Computed values

Calculations on InSbCl3I3 (P3, trigonal) with PBE+D3(BJ) (remark: without LO-TO splitting) yield an ω_max(Γ) of 235 1/cm.